Within PET-OMat-S+D3(BJ) (machine-learned potential), a nanosheet of CdI2-type silicon disulfide (1-layer slab) is found to have a cleavage energy of 0.32 J/m².

Within r²SCAN+rVV10, a nanosheet of WMoSTe3 (P21/m, #11) (2L) is found to have a cleavage energy of 0.38 J/m².

Within PET-MAD-S 1.6+D3(BJ) (machine-learned potential), a sheet of ZrTe (P4/nmm) (1 layer) is found to have a cleavage energy of 0.51 J/m².

Within r²SCAN+D3(BJ), a nanosheet of Bi2PoSe2 (R3m, #160) (1-layer slab) is found to have a cleavage energy of 0.41 J/m².